Simulation summary

rev-vdW-DF2 run on OH adsorbed on Si-terminated NiSi2(111) precovered with 15.6 Si per nm², 1.15 nm² cell (remark: the surface itself rearranges; the layer rearranges into a lower form than its reference) finished: shortest bond from adsorbate O to surface Si = 1.67 Å, O-H bond length within the adsorbate = 0.97 Å
dielectric-dependent r2SCAN hybrid on r2SCAN geometries run on cubic gallium phosphide (GaP) (F-43m), C_P at the P core of the 30° Shockley partial dislocation, Burgers vector 1/6⟨112⟩, line along ⟨110⟩, glide plane (111), core structure: glide set, with its core atoms paired along the line, one defect per 15.4 Å of line (remark: the same calculation in r2SCAN missed its lab check in Si; includes the potential of a charged line, which depends on the cell) finished: binding energy to the dislocation (positive if they attract, charge -1) = 0.53 eV